Calculated properties

1. nickel gallium oxide (NiGaO<sub>3</sub>) (P-1, triclinic): Meep, on r2SCAN+U with the gap of HSE06 WGP extinction ratio at 193 nm 14.3 dB, wire-grid transmittance T at λ = 193 nm 30 %
2. bismuth scandium chloride (BiScCl<sub>6</sub>) (P-31c, trigonal): Meep, on r2SCAN with the gap of HSE06 WGP extinction ratio at 193 nm 39.2 dB, wire-grid transmittance T at λ = 193 nm 29 %
3. olivine-type Mn<sub>2</sub>SiS<sub>4</sub> (Pnma, orthorhombic), gap: HSE06, wavelength: 193, period: 100, width: 30, height: 150: an index that was given by hand (remark: with an index that was given by hand) WGP extinction ratio at 193 nm 62.0 dB, wire-grid transmittance T at λ = 193 nm 28 %, real part of the film's complex refractive index at 193 nm 2.22, extinction coefficient κ of the film at a wavelength of 193 nm 1.17
4. cobalt ruthenium phosphide (CoRuP) (P4/nmm, tetragonal): Meep, on r2SCAN WGP extinction ratio at 193 nm 18.1 dB, wire-grid transmittance T at λ = 193 nm 27 %
5. Hg<sub>3</sub>Te<sub>2</sub>S (Imm2, orthorhombic): Meep, on r2SCAN+rVV10 WGP extinction ratio at 193 nm 24.0 dB, wire-grid transmittance T at λ = 193 nm 29 %
6. ReB3 (P-3m1), gap: HSE06, wavelength: 193, period: 100, width: 30, height: 225: Meep, on r2SCAN WGP extinction ratio at 193 nm 42.4 dB, wire-grid transmittance T at λ = 193 nm 16 %
7. palladium gallium thorium oxide (Pd<sub>4</sub>GaTh<sub>2</sub>O<sub>3</sub>) (I4/mmm, tetragonal): Meep, on r2SCAN WGP extinction ratio at 193 nm 31.7 dB, wire-grid transmittance T at λ = 193 nm 29 %
8. Zn<sub>3</sub>CdSb<sub>8</sub>O<sub>16</sub> (P222, orthorhombic), gap: HSE06, wavelength: 193, period: 100, width: 30, height: 150: Meep, on r2SCAN with the gap of HSE06 WGP extinction ratio at 193 nm 31.7 dB, wire-grid transmittance T at λ = 193 nm 29 %
9. strontium iron sulfide (SrFe<sub>2</sub>S<sub>3</sub>) (Pmc2<sub>1</sub>, orthorhombic), gap: HSE06, wavelength: 193, period: 100, width: 30, height: 150: Meep, on r2SCAN with the gap of HSE06 WGP extinction ratio at 193 nm 42.1 dB, wire-grid transmittance T at λ = 193 nm 26 %
10. La2HPO2 (Cmcm), gap: G0W0, wavelength: 193, period: 100, width: 30, height: 150: Meep, on r2SCAN+D4 with the gap of G0W0@r2SCAN WGP extinction ratio at 193 nm 28.8 dB, wire-grid transmittance T at λ = 193 nm 29 %
11. CdHfS3 (R-3), gap: HSE06, wavelength: 193, period: 100, width: 30, height: 150: an index that was given by hand (remark: with an index that was given by hand) WGP extinction ratio at 193 nm 47.1 dB, wire-grid transmittance T at λ = 193 nm 28 %, real part of the film's complex refractive index at 193 nm 2.23, extinction coefficient κ of the film at a wavelength of 193 nm 1.12
12. PbBi2O4 (R-3m): Meep, on r2SCAN with the gap of HSE06 WGP extinction ratio at 193 nm 30.9 dB, wire-grid transmittance T at λ = 193 nm 28 %
13. Sc<sub>4</sub>NiN<sub>4</sub>H (Immm, orthorhombic): Meep, on r2SCAN WGP extinction ratio at 193 nm 31.5 dB, wire-grid transmittance T at λ = 193 nm 27 %
14. Ni3WO6 (R3): Meep, on r2SCAN+U with the gap of HSE06 WGP extinction ratio at 193 nm 40.5 dB, wire-grid transmittance T at λ = 193 nm 29 %
15. cobalt ruthenium silicide (CoRuSi<sub>2</sub>) (R3, rhombohedral): Meep, on r2SCAN WGP extinction ratio at 193 nm 28.7 dB, wire-grid transmittance T at λ = 193 nm 30 %
16. ZrScLi<sub>2</sub>Sb<sub>8</sub>O<sub>15</sub>N (C2, monoclinic): Meep, on r2SCAN+rVV10 with the gap of HSE06 WGP extinction ratio at 193 nm 50.4 dB
17. Zn<sub>3</sub>MgSb<sub>8</sub>O<sub>16</sub> (C222, orthorhombic): Meep, on r2SCAN+rVV10 with the gap of HSE06 WGP extinction ratio at 193 nm 29.6 dB, wire-grid transmittance T at λ = 193 nm 30 %
18. strontium erbium nickel hydride (SrErNiH<sub>5</sub>) (P2<sub>1</sub>/m, monoclinic): Meep, on r2SCAN with the gap of HSE06 WGP extinction ratio at 193 nm 50.8 dB, wire-grid transmittance T at λ = 193 nm 27 %
19. iron chromium titanium oxide (Fe<sub>2</sub>CrTi<sub>2</sub>O<sub>8</sub>) (Pc, monoclinic): Meep, on r2SCAN+U with the gap of HSE06 WGP extinction ratio at 193 nm 40.1 dB, wire-grid transmittance T at λ = 193 nm 28 %
20. Cu3Nb2O8 (P-1): Meep, on r2SCAN+U with the gap of HSE06 WGP extinction ratio at 193 nm 37.3 dB, wire-grid transmittance T at λ = 193 nm 22 %
21. sodium palladium sulfide (Na<sub>2</sub>PdS<sub>2</sub>) (Cmc2<sub>1</sub>, orthorhombic): Meep, on r2SCAN with the gap of HSE06 WGP extinction ratio at 193 nm 26.3 dB, wire-grid transmittance T at λ = 193 nm 28 %
22. AgTl<sub>2</sub>BrCl<sub>2</sub> (Pnma, orthorhombic): Meep, on r2SCAN with the gap of HSE06 WGP extinction ratio at 193 nm 36.1 dB, wire-grid transmittance T at λ = 193 nm 25 %
23. gold oxide (AuO) (I4<sub>1</sub>/a, tetragonal): Meep, on r2SCAN with the gap of HSE06 WGP extinction ratio at 193 nm 37.4 dB, wire-grid transmittance T at λ = 193 nm 26 %
24. strontium magnesium nitride (SrMg<sub>2</sub>N<sub>2</sub>) (P6<sub>3</sub>/mmc, hexagonal): Meep, on r2SCAN with the gap of HSE06 WGP extinction ratio at 193 nm 36.9 dB, wire-grid transmittance T at λ = 193 nm 27 %
25. neodymium cadmium sulfide (Nd<sub>4</sub>Cd<sub>15</sub>S<sub>21</sub>) (P31m, trigonal): Meep, on r2SCAN with the gap of HSE06 WGP extinction ratio at 193 nm 37.0 dB, wire-grid transmittance T at λ = 193 nm 24 %
26. LiCu3Ti2O6 (C2/m): Meep, on r2SCAN+U with the gap of HSE06 WGP extinction ratio at 193 nm 31.0 dB, wire-grid transmittance T at λ = 193 nm 28 %
27. nickel chromium tungsten oxide (Ni<sub>2</sub>CrWO<sub>8</sub>) (Pmma, orthorhombic): Meep, on r2SCAN with the gap of HSE06 WGP extinction ratio at 193 nm 39.7 dB, wire-grid transmittance T at λ = 193 nm 29 %
28. zinc-blende CdTe (F-43m, cubic): Meep, on r2SCAN+rVV10 with the gap of HSE06 WGP extinction ratio at 193 nm 25.1 dB, wire-grid transmittance T at λ = 193 nm 29 %
29. magnesium gold oxide (MgAu<sub>2</sub>O<sub>4</sub>) (C2/c, monoclinic): Meep, on r2SCAN with the gap of HSE06 WGP extinction ratio at 193 nm 31.4 dB, wire-grid transmittance T at λ = 193 nm 28 %